| crystal | case | theory | remark | K_VRH [GPa] | Hill average of the shear modulus, μ_H [GPa] |
|---|---|---|---|---|---|
| ZrO₂ (polar orthorhombic, No. 29) doped with Sr and W on 6.25% and 6.25% of the cation sites respectively | stress-free, Zr₂₈Sr₂W₂O₆₄ SQS supercell, one configuration | r2SCAN | not checked against measurements; uncertain, as one strain is very soft | 131 | 82 |
| ZrO₂ (polar orthorhombic, No. 29) doped with Ge and Sn on 6.25% and 6.25% of the cation sites respectively | stress-free, Zr₂₈Ge₂Sn₂O₆₄ SQS supercell, one configuration | PBEsol | not checked against measurements; uncertain, as one strain is very soft | 167 | 81 |